crystal & symmetry & observed & method & shear modulus [GPa] & Young's modulus [GPa] & Poisson ratio (ν) & volumetric mass density [g/cm^3] & hydrostatic bulk modulus [GPa] & universal anisotropy \\
\hline
Rb$_3$Fe$_2$S$_4$ & Pnma & - & r²SCAN+rVV10 & 14.3 & 36.5 & 0.28 & 3.42 & 27.4 & 0.04 \\
NdRuSi$_3$ & I4mm & - & DFT-r2SCAN & 65.5 & 167 & 0.28 & 6.20 & 125 & 0.02 \\
Ca$_5$Zn$_2$Sn & I4/mcm & - & DFT-r2SCAN & 17.2 & 43.8 & 0.28 & 3.12 & 32.6 & 1.1 \\
La$_8$Ge$_5$S & I$\bar{4}$ & - & DFT-r2SCAN & 25.8 & 66.7 & 0.29 & 6.21 & 53.2 & 0.16 \\
ZrPdCuGa & F$\bar{4}$3m & - & DFT-r2SCAN & 26.8 & 75.8 & 0.42 & 8.76 & 152 & 3.3 \\
Nb$_2$WMo$_8$ & C2/m & - & DFT-r2SCAN & 117 & 304 & 0.30 & 10.7 & 258 & 0.29 \\
La$_2$(C$_3$H$_2$O$_6$)$_3$·6H$_2$O & R32 & - & r²SCAN+rVV10 & 12.5 & 33.8 & 0.35 & 2.28 & 36.5 & 1.8 \\
Ca$_3$GaAs$_3$ & P6$_3$/m & Ca3GaAs3 (orthorhombic, Pnma): density = 4.02 g/cm³ (calculated from X-ray cell) & r²SCAN+rVV10 & 24.7 & 62.1 & 0.26 & 3.57 & 43.0 & 0.38 \\
C$_9$H$_{18}$ClN & P2$_1$ & - & r²SCAN+rVV10 & 4.8 & 13.0 & 0.34 & 1.24 & 13.3 & 2.8 \\
SrZn$_2$ & Imma & - & DFT-r2SCAN & 15.9 & 42.1 & 0.32 & 5.18 & 39.3 & 1.4 \\
Ti4CNS2 & P-3m1 & - & DFT-r2SCAN & 133 & 324 & 0.22 & 4.75 & 189 & 0.07 \\
Ba$_2$Gd(BO$_3$)$_2$Cl & P2$_1$/m & - & DFT-r2SCAN & 30.2 & 79.7 & 0.32 & 4.96 & 69.6 & 1.9 \\
Sc$_8$Ru$_2$Ag & Imm2 & - & DFT-r2SCAN & 25.0 & 68.2 & 0.36 & 4.87 & 82.7 & 0.51 \\
K4Ta2S11 & P-1 & - & r²SCAN+rVV10 & 7.7 & 20.0 & 0.29 & 3.26 & 14.8 & 2.1 \\
MgGa$_2$Se$_2$S$_2$ & R$\bar{3}$m & - & r²SCAN+rVV10 & 22.2 & 55.8 & 0.26 & 4.07 & 35.1 & 1.6 \\
Y$_3$TiGa$_{12}$ & P4/mmm & - & DFT-r2SCAN & 38.6 & 99.4 & 0.29 & 6.57 & 78.2 & 0.03 \\
NiInSn & F$\bar{4}$3m & - & DFT-r2SCAN & 46.0 & 119 & 0.29 & 8.27 & 96.3 & 0.03 \\
Ca2La2Rh & P4/mmm & - & DFT-r2SCAN & 17.3 & 44.5 & 0.29 & 4.16 & 34.5 & 0.31 \\
Sc$_2$ZrO & Cmmm & - & DFT-r2SCAN & 59.2 & 149 & 0.26 & 4.65 & 101 & 0.65 \\
Ni$_2$IrPd & P4/mmm & - & DFT-r2SCAN & 103 & 268 & 0.31 & 13.6 & 229 & 0.50 \\
K$_2$Cu$_3$Zn(PO$_4$)$_3$F & P2$_1$/m & - & DFT-r2SCAN & 27.2 & 68.3 & 0.26 & 3.81 & 43.8 & 1.7 \\
Y6NiTe2 & P-62m & - & r²SCAN+rVV10 & 37.8 & 94.7 & 0.25 & 5.91 & 63.5 & 0.27 \\
Sc$_6$In$_2$B & Fm$\bar{3}$m & - & DFT-r2SCAN & 51.6 & 124 & 0.20 & 4.35 & 70.2 & 0.19 \\
CrGa$_4$ & Im$\bar{3}$m & - & DFT-r2SCAN & 73.9 & 178 & 0.21 & 6.26 & 101 & 0.05 \\